First-principles data

compound, symmetry, system, experimental value, theory, result
ScFeC2, P4/nmm, "Ni substituting for Fe, 1 in 8", -, DFT-PBEsol, lattice parameter a 3.316 Å; lattice parameter c 7.210 Å; average bond length at the dopant site (4 nearest neighbors) 2.044 Å; relative change in volume per atom 0.030 %
HfTi2VN4, P4mm, -, -, DFT-r2SCAN, lattice parameter a 3.043 Å; lattice parameter c 8.594 Å
FeCo2NiSe6, R3, -, -, DFT-r2SCAN, lattice parameter a 6.021 Å; lattice parameter c 15.91 Å
Sc2Ta3C4, C2/m, -, -, DFT-r2SCAN, lattice parameter a 10.53 Å; length of lattice vector b 3.164 Å; lattice parameter c 7.884 Å; volumetric mass density 9.824 g/cm^3; mean NN distance 2.181 Å; interaxial angle β in the conventional cell 118.8 °
Cu2SiS3, Fdd2, -, "Cu2SiS3 (tetragonal): density 3.63 g/cm³ (300 K, low-temperature allotrope)", DFT-HSE06, lattice parameter a 7.442 Å; length of lattice vector b 22.45 Å; lattice parameter c 10.24 Å; volumetric mass density 3.901 g/cm^3; mean NN distance 2.178 Å; shortest nearest-neighbor distance 2.082 Å
NiAgCu2In8, C222, "Cd(Cu) (next to 8 In and 2 Ni), 1 in every 6 substituted", -, DFT-r2SCAN, lattice parameter a 5.362 Å; length of lattice vector b 9.523 Å; lattice parameter c 9.539 Å; average bond length at the dopant site (10 nearest neighbors) 2.898 Å; relative change in volume per atom 1.985 %
Pb3SeTe2, Immm, -, -, DFT-r2SCAN, lattice parameter a 4.532 Å; length of lattice vector b 6.435 Å; lattice parameter c 13.61 Å; volumetric mass density 7.998 g/cm^3; mean NN distance 3.164 Å; shortest nearest-neighbor distance 3.106 Å
α-Ga4GeO8, -, "S(O) (next to 2 Ga and 1 Ge), with 12.5% sulfur", -, DFT-HSE06, lattice parameter a 12.39 Å; length of lattice vector b 3.085 Å; lattice parameter c 9.333 Å; average bond length at the dopant site (3 nearest neighbors) 2.288 Å; relative change in volume per atom 8.959 %
ordered Cd0.5Hg0.5S0.25Se0.75, Pm, -, -, DFT-r2SCAN, lattice parameter a 7.035 Å; length of lattice vector b 4.311 Å; lattice parameter c 7.466 Å
YPd6Sb, P4/mmm, -, -, DFT-r2SCAN, lattice parameter a 5.710 Å; lattice parameter c 4.098 Å
ordered NbAs0.375P0.625, Amm2, "O(P) (site 4 of 4), 1 in every 10 substituted", -, DFT-r2SCAN, lattice parameter a 3.344 Å; length of lattice vector b 6.757 Å; lattice parameter c 23.09 Å; average bond length at the dopant site (6 nearest neighbors) 2.461 Å; relative change in volume per atom -1.691 %
Hf2VRh5, Pbam, "Zr substituting for Hf, 1 in 8", -, DFT-r2SCAN, lattice parameter a 5.504 Å; length of lattice vector b 10.72 Å; lattice parameter c 4.134 Å; average bond length at the dopant site (12 nearest neighbors) 2.827 Å; relative change in volume per atom 0.170 %